Compound, System, Method, Remark, Result
"aqueous cleavage of the Si-C bond of Si(OH)-CH2 at a corner of the cage Si4(CH2)6, whose other corners bear H (a cluster model of SiC) by water", "3 additional explicit waters, pure water, dissociative mechanism", LC-ωPBE-D3(BJ)/SMD//B3LYP-D4, this method missed its lab check, largest free energy barrier at 25 °C measured from the reactants or any preceding minimum 205.9 kJ mol⁻¹; lg(k/s⁻¹) per bond from Eyring theory in pure H2O at 25 °C -23.3
the aqueous cleavage of the Si-O bond of Si(CH2OH)(OH)2-OSiH3 (a cluster model of a low-k film or a silane's monolayer) by water (helped by H3PO4), "3 further explicit waters, etchant at 1 mol/L, associative path", ωB97M-V/C-PCM//B3LYP-D4, this method missed its lab check, largest free energy barrier at 25 °C measured from the reactants or any preceding minimum 77.4 kJ mol⁻¹; log10 of the reaction rate per bond in 1/s from the Eyring equation at 25 °C with 1 M etchant -0.8
the aqueous cleavage of the Ge-Si bond of Ge(SiH3)(OH)2-SiH3 (a cluster model of SiGe) by OH⁻, "2 further explicit waters, etchant at 1 mol/L, associative path", r2SCAN-D4/SMD//B3LYP-D4, this method missed its lab check; ωB97M-V's barriers for Ge and SiGe are far above those from measured etch rates, largest free energy barrier at 25 °C measured from the reactants or any preceding minimum 60.4 kJ mol⁻¹; log10 of the reaction rate per bond in 1/s from the Eyring equation at 25 °C with 1 M etchant 2.2
"reaction Si(OH)3-OTi(OH)3 + H2O (aqueous Si–O cleavage, Ti silicate cluster model)", "extra explicit H2O: 3, medium: pure water, mechanism: associative", LC-ωPBE-D3(BJ)/SMD//B3LYP-D4, "this method missed its lab check; the metal has fewer neighbors than in many solids, so may react far more easily than its film; the metal may hold too few waters; forms with a further bridge, which can be much lower, were left out", largest free energy barrier at 25 °C measured from the reactants or any preceding minimum 60.5 kJ mol⁻¹; lg(k/s⁻¹) per bond from Eyring theory in pure H2O at 25 °C 2.2
the aqueous cleavage of the Si-N bond of Si(OH)3-NHSi(OH)3 (a cluster model of silicon nitride) by HF with HCl, "3 further explicit waters, etchant at 1 mol/L, its parts already together, associative path", ωB97M-V/SMD//B3LYP-D4, this method missed its lab check; ωB97M-V's Si-N barriers are far below those from measured etch rates, largest free energy barrier at 25 °C measured from the reactants or any preceding minimum 14.8 kJ mol⁻¹; log10 of the reaction rate per bond in 1/s from the Eyring equation at 25 °C with the preassociated etchant complex at 1 M 10.2
the aqueous cleavage of the Si-N bond of SiCl(OH)2-NHSiH3 (a cluster model of nitride with leftover Cl) by OH⁻ with N(CH3)4⁺, "3 further explicit waters, etchant at 1 mol/L, its parts already together, an alternative to the lowest path found, associative path", ωB97M-V/SMD//B3LYP-D4, this method missed its lab check; ωB97M-V's Si-N barriers are far below those from measured etch rates, largest free energy barrier at 25 °C measured from the reactants or any preceding minimum 74.7 kJ mol⁻¹
the aqueous cleavage of the Si-O bond of Si(CH2CH2CF3)(CH3)2-OSiH3 (a cluster model of a silylated oxide or low-k film) by H3PO4, "3 further explicit waters, etchant at 1 mol/L, direct path with no adduct", PBE0-D3(BJ)/SMD//B3LYP-D4, this method missed its lab check, largest free energy barrier at 25 °C measured from the reactants or any preceding minimum 105.8 kJ mol⁻¹; log10 of the reaction rate per bond in 1/s from the Eyring equation at 25 °C with 1 M etchant -5.7
wet-etch reaction in which aqueous F⁻ breaks the Si-Si bond of silicon modeled as a SiH(SiH3)2-SiH3 cluster, "4 additional explicit H₂O, etchant at 1 mol L⁻¹, associative reaction path", ωB97M-V/C-PCM//B3LYP-D4, this method missed its lab check, largest free energy barrier at 25 °C measured from the reactants or any preceding minimum 103.7 kJ mol⁻¹; log10 of the reaction rate per bond in 1/s from the Eyring equation at 25 °C with 1 M etchant -5.4
the aqueous cleavage of the Ge-H bond of GeH2(SiH3)-H (a cluster model of SiGe) by OH⁻ with N(CH3)4⁺, "3 further explicit waters, etchant at 1 mol/L, its parts already together, direct path with no adduct", ωB97M-V/SMD//B3LYP-D4, "this method missed its lab check; rough, as its top isn't a saddle; ωB97M-V's barriers for Ge and SiGe are far above those from measured etch rates", largest free energy barrier at 25 °C measured from the reactants or any preceding minimum 115.4 kJ mol⁻¹; log10 of the reaction rate per bond in 1/s from the Eyring equation at 25 °C with the preassociated etchant complex at 1 M -7.4
Si-Si bond scission of the C-doped Si model cluster SiF3-SiH2CH3 by OH⁻ in water, "3 additional explicit H₂O, etchant at 1 mol L⁻¹, associative reaction path", PBE0-D3(BJ)/SMD//B3LYP-D4, this method missed its lab check, largest free energy barrier at 25 °C measured from the reactants or any preceding minimum 94.4 kJ mol⁻¹; log10 of the reaction rate per bond in 1/s from the Eyring equation at 25 °C with 1 M etchant -3.7
"Si(GeH3)2(OH)–GeH3 + H2O (aqueous Si–Ge cleavage assisted by NH3, SiGe cluster model)", "with 3 extra water molecules treated explicitly, 1 mol L⁻¹ etchant, direct pathway involving no adduct", ωB97M-V/SMD//B3LYP-D4, this method missed its lab check; ωB97M-V's barriers for Ge and SiGe are far above those from measured etch rates, largest free energy barrier at 25 °C measured from the reactants or any preceding minimum 56.4 kJ mol⁻¹; log10 of the reaction rate per bond in 1/s from the Eyring equation at 25 °C with 1 M etchant 2.9; decimal logarithm of the second-order Eyring rate coefficient per bond in dm³ mol⁻¹ s⁻¹ at 25 °C and infinite dilution 2.9
"aqueous HF2⁻ attack on the Si-H bond of SiH2(SiH3)-H, a cluster model of silicon, in the presence of NH4⁺", "reactants plus 3 explicit H2O, preformed etchant complex conc. 1 M, associative mechanism", LC-ωPBE-D3(BJ)/SMD//B3LYP-D4, this method missed its lab check, largest free energy barrier at 25 °C measured from the reactants or any preceding minimum 79.1 kJ mol⁻¹; log10 of the reaction rate per bond in 1/s from the Eyring equation at 25 °C with the preassociated etchant complex at 1 M -1.1